Computed values

| Crystal | Symmetry | Functional | Result |
|---|---|---|---|
| KMgP | P4/nmm | r²SCAN+rVV10 | total magnetic moment per atom 0.0 μB per atom |
| HHf2N | P3m1 | PBEsol with the coupling to phonons | Sommerfeld coefficient 1.97 mJ/(mol K²) |